{"formula": "BeGaAsTe", "sg": "I212121", "xc": "r²SCAN+rVV10", "magnetic moment per atom [Bohr magnetons per atom]": 0.00}
{"formula": "Si4TaW", "sg": "P6422", "xc": "r2SCAN", "cell volume per atom [Å³/atom]": 13.8}